crystal & case & method & remark & excess energy per surface area (mean of both faces, relative to the crystal and free H2O at 0 K) [J/m²] & energy relative to the bulk monoclinic (P21/c) phase and free H2O at 0 K [meV per cation] \\
\hline
a free-standing (111) film of 5 cation layers cut from polar orthorhombic (Pca21) ZrO2 & polar axis c, with 5 H2O taken up on each face per 46 Å² cell & LDA on r²SCAN+rVV10 geometries & not checked against measurements; includes the effect of the field from its faces' net charge & -0.990 & -242.7 \\